barium iridium oxide (Ba₃IrO₆) (C2/m), +2.4% equibiaxial strain in (010), other strain components zero
functional: vdW-DF-cx
highest spin moment of any atom: 1.462 μB